compound, symmetry, system, method, substitution energy E_sub [eV]
Y3Sc5N8, "C2/m, monoclinic", "carbon atom occupying a nitrogen lattice site (site 1 of 4), 1 out of 16", DFT-r2SCAN, 4.15
orthorhombic lanthanum orthotantalate, -, "tellurium atom occupying a tantalum lattice site, 1 out of 4", r²SCAN+D3(BJ), 8.16